First-principles data

Ag2CdSnS2Se2 in C2, neutral S-on-Sn antisite, 32-atom cell, from the pure elements by rev-vdW-DF2 (remark: doubtful: it includes the strain energy of another functional's geometry) -> defect formation energy 2.59 eV